Simulation summary

Compound; Case; Theory; Remark; Result
gaseous Al(CF3)Cl; name: chloro(trifluoromethyl)aluminium; B2GP-PLYP-D3(BJ)//ωB97X-D3(BJ); not checked against measurements; "IP_vert 8.90 eV; IP_ad (cation rearranges during geometry optimization) 6.38 eV; vertical electron affinity 1.84 eV; EA_ad 2.34 eV; vertical detachment energy of the anion 2.80 eV"
gaseous AlMe2(StBu); name: (tert-butanethiolato)dimethylaluminium; ωB97M-V//ωB97X-D3(BJ); not checked against measurements; "IP_vert 8.79 eV; adiabatic ionization potential 8.24 eV; EA_ad 0.05 eV; vertical detachment energy of the anion 1.02 eV"